Cu3MgV4O14 [P1, no. 1] | r²SCAN+U | volume 13.4 Å³ per atom
Fe3CoGa [Cm, no. 8] | r²SCAN+rVV10 | net magnetic moment 1.90 μB per atom
BiInO4 [Cmmm] | the RPA on formation and cohesion (on r²SCAN's orbitals) | cohesive energy by the RPA 3.76 eV per atom
MgCoF6 [C2/m, no. 12], without spin polarization | r²SCAN+U | density 3.46 g/cm³ | states at Fermi level 1.195 per eV per atom
Ni5B2 [C2/c, no. 15] | DFT (r2SCAN) | shear modulus 86 GPa | Young's modulus 232 GPa
RbAuTe [P63/mmc] | r²SCAN+rVV10 | shear modulus 18 GPa | Young's modulus 45 GPa
orthorhombic magnesium silicon nitride, carriers: electrons | hybrid DFT (HSE06) | electron mass in HSE06, in the lightest direction 0.36 mₑ | electron mass in HSE06, in the heaviest direction 0.38 mₑ | assured density-of-states mass of the electrons in HSE06 0.36 mₑ | complexity factor of the electrons in HSE06 1 | assured complexity factor of the electrons in HSE06 1 | least vertical distance from the electrons' band to the next, near its edge, in HSE06 1.07 eV
TaNb2W2 [Cmcm, no. 63] | DFT (r2SCAN) | shear modulus 56 GPa | Young's modulus 156 GPa
distorted perovskite calcium hafnium sulfide | hybrid DFT (HSE06) | theoretical least direct gap 2.34 eV
Zn3MnS4 [P3m1] | hybrid DFT (HSE06) | theoretical least direct gap 3.44 eV
Mn5Ga [Cmmm, no. 65] | DFT (r2SCAN) | density 6.51 g/cm³ | energy above competing phases 16 meV/atom | cohesive energy 3.26 eV/atom | states at Fermi level 0.51 per eV per atom
Ti2SiN [P6_3/mmc, no. 194], compare: mixture | DFT-PBEsol | volume in PBEsol 12.01 Å³ per atom | formation energy in PBEsol -1.368 eV per atom
Al2GeTe [I-42d, no. 122] | AFQMC on the volume (with the RPA's size correction) | bulk modulus by AFQMC 57.5 GPa | volume by AFQMC 26.60 Å³ per atom | correction by AFQMC to the volume -0.6 %
Li4Mn3O8 [C2/m, no. 12] | r²SCAN+U | shear modulus 77 GPa | Young's modulus 188 GPa
Tl2LaBr5 [Pnma, no. 62] | DFT (r2SCAN) | theoretical band gap 3.34 eV
NaGaO2 [Pna21] | DFT (r2SCAN) | net magnetic moment 0.00 μB per atom